First-principles data

MgCoTe2 [P-4m2] / r²SCAN (remark: not the ground state; doubtful) / spin polarization around the Fermi energy -18.14 % / maximum local spin moment 2.219 μ_B